Computed values

With binary-encounter-Bethe (BEB) theory on G0W0 levels//ωB97X-D3(BJ), we obtain for gaseous Hacac (name: acetylacetone (enol)) (remark: not checked against measurements) an electron-impact total ionization cross section (TICS) at 10 eV of 0.108 Å², an electron-impact total ionization cross section (TICS) at 12 eV of 0.556 Å², an electron-impact total ionization cross section (TICS) at 15 eV of 1.58 Å², an electron-impact total ionization cross section (TICS) at 20 eV of 4.75 Å², an electron-impact total ionization cross section (TICS) at 30 eV of 9.80 Å² and an electron-impact total ionization cross section (TICS) at 50 eV of 14.4 Å².

Calculations on W at the Σ7 (321)[-111] symmetric tilt grain boundary in fcc Cu (one solute atom per 0.96 nm²) with RPBE (remark: the same calculation in r2SCAN missed its lab check) yield a ΔE$_{seg}$ for the most stable segregation site, bulk Cu substitutional reference (negative = attractive) of -0.34 eV.

With ωB97X-D3(BJ), we obtain for the product complex of the gas-phase protolysis MoO2(acac)2 + HCl → MoO2(acac)Cl + Hacac (singlet; Hacac: acetylacetone (enol), acac: acetylacetonate) a r(H–O) for the bond made in the reaction of 1.00 Å and a Mayer bond order of the H–O bond formed in the reaction of 0.89.

Calculations on a free-standing (010) film of 6 cation layers cut from polar orthorhombic (Pca21) Hf0.5Zr0.5O2 (polar axis c, Hf and Zr in alternate planes, 1×2 cell, bare) with r2SCAN+rVV10 (remark: not checked against measurements; it may have no barrier to the lower form; only metastable) yield an average metal–oxygen bond distance for O bonded to 2 cations on the side with the lower vacuum level of 1.98 Å, a mean Bader (AIM) charge per O atom bonded to 2 cations at the face whose vacuum level lies lower of -1.23 e, an average metal–oxygen bond distance for O bonded to 4 cations on the side with the lower vacuum level of 2.23 Å and a mean Bader (AIM) charge per O atom bonded to 4 cations at the face whose vacuum level lies lower of -1.37 e.